Calculated properties

compound  symmetry  case  theory  remark  result
Al4Ta2Zr  I4/mmm  neutral Zr-on-Al antisite (Zr_Al), 28-atom cell  r²SCAN  -  average outward breathing displacement of the defect's nearest neighbours 0.069 angstrom; maximum atomic displacement in the host lattice 0.258 angstrom
CaO (quicklime)  -  K dopant on a Ca site (K_Ca), 1 in 16  r²SCAN  -  total magnetization of the cell 0.998 Bohr magnetons; maximum atom-resolved spin moment 0.128 Bohr magnetons
GeMgTa  -  slab model of the (001) surface, about 14 Å thick (on the ordered crystal's own axes), with Cd for the outermost Mg  PBEsol+SOC  -  calculated electronic band gap 0.00 eV
NiPd3  I4/mmm  -  MEAM (force field)  -  frequency of the lowest Γ-point optical mode (negative values denote imaginary frequencies) 143.0 cm-1
AuGa4Ge3Sr2  P-4m2  -  GGA-PBEsol  -  density of states N(E) averaged over approximately EF ± 0.4 eV 0.313 states/eV per atom
Sn2S3 (tin sesquisulfide)  -  ultrathin sheet  HSE  -  calculated widest gap in the density of states around EF 1.786 eV; calculated energy gap between occupied and unoccupied states 1.786 eV
CsCl-type InRh  Pm-3m  Mg dopant on an In site (Mg_In), 1 in 16  r²SCAN  -  substitution energy -0.71 eV
As2BiLa4  P21/m  Pb dopant on an As site (Pb_As), 1 in 8  r²SCAN  -  substitution energy 2.31 eV
Mg2SiO4  Fd-3m  Sn substituting for Mg, 1 in 16  r²SCAN  -  substitution energy 6.98 eV
Ag2AsS4Tl  I222  (100) surface, 10.0 Å film  GGA-PBEsol  doubtful: the cells may differ in a second way, such as a distortion that only some of them made, so their differences needn't come from the stated change  VBM depth below vacuum 5.12 eV
BeCdSe2  Pna21  (100) surface, 16.8 Å film  HSE  -  electron affinity χ 3.51 eV
Pb3S2Te3Zn2  Cm  (010) surface, 6.1 Å film  r2SCAN+rVV10  doubtful: it includes the strain energy of another functional's geometry  γ_surf 0.49 J m⁻²